DFT results

crystal; symmetry; method; remark; formation energy referenced to the C2/m phases of SrCaAg and SrCaMg [meV/atom]
Sr2Ca2MgAg; P-1; vdW-DF-cx; doubtful: it includes the strain energy of another functional's geometry; 17.75